First-principles data

Calculations on random substitution of titanium by silver in TiSi$_2$ in Fddd (11.9 defects per 100 lattice sites, i.e. 36% of the Ti sublattice) with GGA-PBEsol yield a Fermi-level DOS per atom of 0.38 states/(eV atom). Calculations on the Ba$_{Hf}$–Sn$_{Hf}$ complex in monoclinic HfO$_2$ in P2$_1$/c (charge -1, spin 1/2, about C1 symmetry, nucleus: Hf with 7 O at 1.98 to 2.34 Å, 2.23 Å from the atom with the most spin) with DD-PBE0 on HSE06 geometries (remark: the isotropic part lacks core polarization) yield a ¹⁷⁷Hf isotropic hyperfine parameter a$_{iso}$ of -19.9 MHz and a ¹⁷⁷Hf anisotropic hyperfine parameter b (A∥ = a + 2b) of -0.62 MHz. Calculations on the second transition state in the aqueous cleavage of the Si-N bond of Si(OH)3-NHSiH3 (a cluster model of silicon nitride) by H3PO4 (4 further explicit waters, etchant at 1 mol/L, associative path; at this point: Si-N breaks) with B3LYP-D4/C-PCM yield a Si–N distance to the leaving group of 2.507 Å and a magnitude of the imaginary vibrational frequency of 125 cm-1. Calculations on an O atom (bonded to 1 C at 1.44 Å and 1 Al at 1.74 Å with an angle of 139°; 2.5 Å from the defect's centre; 0.5 Å into the amorphous Al2O3 from the interface at the C face (000-1) of 4H-SiC) at an O vacancy (charge -2; 1.8 Å into the amorphous Al2O3 from the interface at the C face (000-1) of 4H-SiC) in a stack of Al2O3 on 4H-SiC(0001) with HSE06 ΔSCF (remark: atoms' shifts narrowly missed their lab check; one small model of the interface) yield an O 1s core-level shift relative to the same atom in the defect-free structure of -0.81 eV. With PBEsol on r2SCAN+rVV10 geometries, we obtain for a free-standing (0001) film of hexagonal La$_2$O$_3$, space group P-3m1, 6 cation layers thick (Miller indices for a 3.9 × 3.9 × 6.1 Å cell, 2×2 supercell, unpassivated, 1 Lu_La per 53 Å² cell, dopants in the central layers) (remark: not checked against measurements) a solution energy (taking up bixbyite Lu2O3 and giving off hexagonal La2O3) of 0.688 eV per Lu and a magnitude of the dopant-induced change in the vacuum potential step across the slab of 0.22 eV. Calculations on an O atom (bonded to 3 Ga; 3.03 Å from the defect) at interstitial H (charge -1; as H on metal; nearest metals Ga at 1.6 Å, Ga at 2.3 Å, Ga at 2.6 Å, Ga at 3.0 Å and Ga at 3.2 Å) in amorphous Ga-Zn oxide (Ga:Zn = 5:1) with r2SCAN meta-GGA (remark: such values missed their lab check; a learned potential made the glass; usually not the lowest form at this charge) yield a ¹⁷O QCC (C_Q) of 5.67 MHz and an EFG tensor asymmetry of 0.39. Calculations on the F$_{N}$–Mg$_{Ga}$ complex in GaN (lowest formation energy configuration for each q) with DD-r2SCAN (remark: not checked against measurements) yield a lowest of the three principal elastic dipole components, charge -1, Fermi level pinned to the VBM (positive = lattice dilation) of 0.9 eV, an intermediate principal value of the elastic dipole tensor (positive = expansive) for charge state -1, Fermi level at the VBM of 9.7 eV and a most positive principal value of the elastic dipole tensor for charge state -1, Fermi level pinned at the VBM (positive for an expansive defect) of 16.7 eV. With HISS, we obtain for Fe$_{Ge}$ in rutile GeO$_2$ (total magnetic moment 4 μB for q = 0 and 5 μB for q = -1, metastable configuration at q = 0) (remark: such values missed their lab check) an E$_{rel}$ (q = 0, from the q = -1 geometry) of 1.03 eV, a S (q = 0, from the q = -1 geometry) of 15, an effective phonon energy at charge 0, 0/-1 configuration coordinate of 62 meV, an E$_{rel}$ (q = -1, from the q = 0 geometry) of 1.24 eV, a S (q = -1, from the q = 0 geometry) of 17 and an effective phonon energy at charge -1, 0/-1 configuration coordinate of 66 meV. With ωB97X-D3(BJ), we obtain for an intermediate of the gas-phase silylation Cu(dmap)2 + SiHCl3 → Cu(SiCl3)(dmap) + Hdmap (doublet, whose only reacting bonds are the old Cu-O and the new H-O; Hdmap: 1-dimethylamino-2-propanol, dmap: 1-dimethylamino-2-propoxide) a Cu-N internuclear distance for the bond broken in going from reactants to products of 2.05 Å, a MBO(Cu–N) for the bond broken during the reaction of 0.83, a H-Si internuclear distance for the bond broken in going from reactants to products of 2.16 Å, a MBO(H–Si) for the bond broken during the reaction of 0.33, a r(Cu–Si) for the bond made in the reaction of 3.61 Å and a MBO of the Cu–Si bond that forms in the reaction of 0.04. With B3LYP-D4/C-PCM with 12 explicit outer waters, we obtain for the aqueous species Sn(C$_6$H$_4$O$_2$)(OH)$_3$(H$_2$O)⁻ (octahedral, singlet, ligand bound by 2 phenolic O; ligand, in any protonation state: catecholate) a mean Sn–O bond length to the ligand's phenol group of 2.095 Å, a Sn–O(H) bond length (avg.) of 2.057 Å, an average Sn–OH₂ bond length of 2.207 Å, a number of H-bonds donated to outer-shell waters of 4 and a total number of HBs accepted from the outer solvating waters of 8. Calculations on nitrogen vacancy near the Si$_3$N$_4$/GaN(1$\bar{1}$00) interface (4.1 Å deep in the a-Si$_3$N$_4$ layer measured from interface 2, bonded to 3 Si) with HISS (remark: one site in one model; the same calculation in HSE06 missed its lab check) yield a U_eff (q = 0) of 0.04 eV. With r2SCAN on HSE06 geometries, we obtain for Fe on Ga's site next to In on Ga's site in beta-Ga2O3 in C2/m (charge +1, spin 2, on the Ga site with 6 O at a mean 2.00 Å and the Ga site with 6 O at a mean 2.00 Å, about C1 symmetry, nucleus: Fe with 6 O at 1.82 to 2.10 Å, part of the defect and with the most spin) (remark: the ground state is unsure) a Voronoi atomic spin population ρ of 3.449 electrons. With rev-vdW-DF2 on r2SCAN+rVV10 geometries, we obtain for one Pb atom on a substrate-free 1H-MoTe$_2$ single layer with an isolated Te vacancy in the upper atomic plane of Te (remark: not checked against measurements; assumes that the spin changes freely) an out-of-plane diffusion barrier across the sheet from the top side, from the landing site of 4.10 eV and a through-sheet diffusion barrier from below, starting at the landing site of 1.83 eV. With r2SCAN+rVV10, we obtain for the reaction N-Ta(NMe2)4* + N → N-Ta(NMe2)3(NMeCH2)* + NH (hydrogen abstraction by a radical; following N-H* + Ta(NMe2)5 → N-Ta(NMe2)4* + HNMe2; the grafted Ta is bonded to one N of the surface) on θ-TaN(0001) terminated by a full layer of NH at the sites of the next N layer (lateral cell area of 0.89 nm²) (remark: its electronic state is in doubt) a zero-point vibrational contribution to the energy of the activated complex, relative to the separated reactants of -0.16 eV, a ΔE$_{ZPE}$ of adsorption, prior to reaction of 0.02 eV and a zero-point vibrational energy (ZPVE) correction to the reaction energy between separated reactants and separated products of -0.14 eV. Calculations on the reaction SiCl3* → SiCl2* + Cl* (further dissociation; following Si2Cl6 → SiCl3* + SiCl3*; the grafted Si is bonded to one O of the surface; SiCl3 = trichlorosilyl) on uncovered (0001) face of alpha-phase Al$_2$O$_3$ (lateral cell area of 1.37 nm²) with RPBE//r2SCAN+rVV10 (remark: not checked against measurements; the initial surface has a lower form) yield an E$_{rxn}$ of -1.17 eV. Calculations on the protolysis of CpRh(C2H4)2 by CH$_3$CH$_2$OH in the gas phase, giving Rh(CH$_3$CH$_2$O)(C$_2$H$_4$)$_2$ and cyclopentadiene with ωB97X-D3(BJ) yield a Δ‡S at 298 K and 1 bar (singlet PES, referenced to separated reactants) of -188.8 J/(mol K) and a ΔE$_{ZPE}$ (singlet TS minus separated reactants) of -6.2 kJ/mol. Calculations on Cr$_{Cd}$ in CdTe (total magnetic moment 4 μB for q = 0 and 5 μB for q = -1) with HSE06 hybrid DFT yield a mass-weighted atomic displacement between the relaxed 0 and -1 charge states of 4.75 amu^½ Å and a maximum atomic displacement between charge states 0 and -1 of 0.13 Å. With r2SCAN meta-GGA, we obtain for an O atom (bonded to 4 In; 3.27 Å from the defect) at an O vacancy (charge +2; the missing O was bonded to 4 In; nearest metals In at 2.1 Å, In at 2.2 Å, In at 2.5 Å, In at 2.7 Å and In at 3.0 Å) in a-In–Ga–Zn–O with cation ratio In:Ga:Zn = 10:1:1 (remark: such values missed their lab check; a learned potential made the glass; includes a lasting rearrangement of the glass) a ¹⁷O QCC (C_Q) of 3.64 MHz and an EFG tensor asymmetry of 0.37. With HSE06 on r2SCAN geometries, we obtain for an O atom (bonded to 2 In, 1 Ga and 1 Zn at 1.82 to 2.52 Å) in a-In–Ga–Zn–O with cation ratio In:Ga:Zn = 3:2:1 (quenched sample no. 7, free of defects) (remark: such values missed their lab check; a learned potential made the glass) a ¹⁷O QCC (C_Q) of -3.10 MHz. Calculations on the band of the scissor of NH2 bonded to Si (2 modes per cell) at the reacting site after the step N-H* + RuCp2 → N-Ru(C5H5)* + CpH on (0001)-oriented β-Si$_3$N$_4$ with 6.0 NH$_2$ and 6.0 NH surface species per nm² (A$_{cell}$ = 1.5 nm²) with r2SCAN+rVV10 (remark: such values missed their lab check in r2SCAN+rVV10; the product may have lower forms) yield a mean harmonic wavenumber weighted by IR intensity of 1506 cm-1 and a vibrational wavenumber in the harmonic approximation with hydrogen exchanged for deuterium of 1133 cm-1. Calculations on a Cl atom (bonded to W, and to Ir of the surface; Cl-W 2.78 Å, Cl-surface Ir 2.38 Å) of intact adsorbed WOCl4 on bare Ir(111) (coverage 0.98 per nm²) with PBEsol ΔSCF on r2SCAN+rVV10 geometries (remark: its lab check passed, but had no case like this; partly dissociated, with a bond stretched by over 18%; at best metastable, as a reacted form is lower) yield a Cl 2p3/2 binding energy (referenced to the Fermi level, calibrated to one measured line) of 197.84 eV. With r2SCAN+rVV10, we obtain for a free-standing (101) film of 8 cation layers cut from polar orthorhombic (Pca21) Hf0.5Zr0.5O2 (polar axis c, Hf and Zr in alternate planes, with 1 × (OH⁻ added on the positive face and H⁺ added on the negative face) per 37 Å² cell) (remark: not checked against measurements; the bare film is only metastable; sensitive to the arrangement of H) an ionization potential change ΔI compared with the bare slab (bulk valence band top to vacuum level, both faces averaged) of -0.45 eV. Calculations on the bond-breaking step that turns adsorbed C$_2$H$_4$ into adsorbed CH$_2$CH plus hydrogen adatom on Al/Ru-terminated RuAl(110) with RPBE//rev-vdW-DF2 (remark: not checked against measurements) yield a ΔE$_r$ (each adsorbed species calculated separately) of -0.13 eV. Calculations on La$_{Hf}$ in HfC in Fm$\bar{3}$m with r2SCAN meta-GGA yield a partial charge on lanthanum from Bader analysis of 1.50 e, a local magnetic moment on La of 0 μB, a relaxation volume of 13.2 Å3 and a minimum La-C distance of 2.46 Å. With HSE06 ΔSCF on r2SCAN+rVV10 geometries, we obtain for a Zr atom (bonded to 4 N, and to 2 Ge of the surface) of intact adsorbed Zr(NMe2)4 on clean (100) surface of germanium with p(2×2) ordering of buckled dimers (coverage = 0.78/nm2) (remark: its lab check passed, but had no case like this; its calibration, in a metal, may not carry over; less sure, as electrons probably drifted into a level that the hole pulls down; less sure for a transition metal in a compound) a Zr 3d5/2 BE (vs. E$_{vac}$ of the adsorbate-free surface, one-point calibration to experiment) of 185.73 eV. With r2SCAN meta-GGA, we obtain for a Ga atom (bonded to 4 O; to 5 O without the defect; 2.53 Å from the defect) at an O vacancy (charge +2; the missing O was bonded to 3 Ga; nearest metals Ga at 1.8 Å, Ga at 2.3 Å, Ga at 2.4 Å, Ga at 2.5 Å and In at 3.5 Å) in amorphous indium gallium oxide with an atomic In:Ga ratio of 1:5 (remark: not checked against measurements; a learned potential made the glass; without the cell's charged background, about 0.2 eV higher per unit of positive charge; with the core hole its sign may differ) a ΔE$_B$(Ga 1s, initial state) with respect to the pristine-film Ga average of -0.05 eV and an initial-state ΔBE(Ga 1s) vs. the same atom without the defect of 0.20 eV. With r2SCAN on r2SCAN+rVV10 geometries, we obtain for HfS2 (P-3m1) with As on 1.04% of the S sites (3.1×10²⁰ cm⁻³) (bulk layered crystal, periodic array of neutral dopants, at the undoped r2SCAN+rVV10 lattice, no spin-orbit coupling) (remark: not checked against measurements) a magnetic moment per dopant atom of 1 μB, an As local moment of 0.28 μB and a local magnetic moment on the neighbors of As of 0.05 μB. Calculations on an ordered monolayer of the carboxylic acid C8H8O2 (R-COOH → RCOO* + ½ H2, R = benzyl) on bare Cu(100) (5.26 molecules per nm², 2 per cell) with optB88-vdW on rev-vdW-DF2 geometries (remark: not checked against measurements; noisy by about 0.05 eV) yield a substrate work function before coating of 4.83 eV. Calculations on the gas-phase ligand exchange PtH(CH3)2Cp + SiH4 → PtH2(CH3)Cp + SiH3CH3 with ωB97X-D3(BJ) yield a Δ‡S at 298 K and 1 bar (singlet PES, referenced to separated reactants) of -165.9 J/(mol K) and a ΔE$_{ZPE}$ (singlet TS minus separated reactants) of 6.2 kJ/mol. Calculations on a primary knock-on antimony atom in AlSb in F$\bar{4}$3m (PKA bonded to 4 Al, 144-atom supercell, 0 K, recoil along [-0.08 -1 -0.75], 33° from the direction to a bonded neighbor, impact parameter 0.7 Å relative to the Sb atom 4.3 Å ahead) with r2SCAN molecular dynamics (remark: not checked against measurements; from the kinematics of one head-on collision with a free atom) yield a kinematic threshold energy E$_{th}$ of incident H ions for any lasting lattice damage of 728 eV, a kinematic threshold energy E$_{th}$ of incident He ions for any lasting lattice damage of 192 eV, a kinematic threshold energy E$_{th}$ of incident B ions for any lasting lattice damage of 79.1 eV, a kinematic threshold energy E$_{th}$ of incident F ions for any lasting lattice damage of 50.7 eV, a kinematic threshold energy E$_{th}$ of incident Ar ions for any lasting lattice damage of 31.9 eV and a kinematic threshold energy E$_{th}$ of incident As ions for any lasting lattice damage of 25.1 eV. Calculations on the gas-phase ligand exchange NbI5 + BCl3 → NbClI4 + BCl2I with ωB97M-V//ωB97X-D3(BJ) yield a κ$_{Eckart}$ (highest TS, 100 °C) of 1, a κ$_{Eckart}$ (highest TS, 200 °C) of 1, a κ$_{Eckart}$ (highest TS, 300 °C) of 1 and a κ$_{Eckart}$ (highest TS, 400 °C) of 1. Calculations on Mo$_{i}$ in ordered AlSb$_{0.5}$As$_{0.5}$ in P$\bar{4}$m2 (alloy with an ordered atomic arrangement) with DD-RSH-CAM (remark: a lower state may be missing; a further charge may be stable; a charge may not be stable; this method missed its lab check) yield a highest stable charge state of 2 e.